Calculated properties

1. monoclinic CoSbTe (P2/m): DFT (r2SCAN) single-crystal elastic constant C46 -4.4 GPa
2. monoclinic AlZn6AgBa2 (C2/m): DFT (r2SCAN) single-crystal elastic constant C11 84.5 GPa, single-crystal elastic constant C12 36.1 GPa, single-crystal elastic constant C13 27.2 GPa, single-crystal elastic constant C22 54.6 GPa, single-crystal elastic constant C23 46.0 GPa, single-crystal elastic constant C33 82.5 GPa
3. C10H9CdNO8 (P-1): r2SCAN+rVV10 single-crystal elastic constant C44 12.0 GPa, single-crystal elastic constant C55 15.0 GPa, single-crystal elastic constant C66 8.4 GPa, single-crystal elastic constant C14 -2.3 GPa, single-crystal elastic constant C15 -3.4 GPa, single-crystal elastic constant C16 -6.1 GPa
4. BaAg3Al (Cmcm): DFT (r2SCAN) single-crystal elastic constant C44 7.0 GPa, single-crystal elastic constant C55 21.2 GPa, single-crystal elastic constant C66 29.0 GPa